Simulation summary

CH adsorbed on Ir(211) already carrying 5.5 O adatoms per square nanometre, 1.09 nm² cell by rev-vdW-DF2 => shortest C–Ir bond length between adsorbate and surface 2.01 Å, carbon–hydrogen bond length in the adsorbate 1.10 Å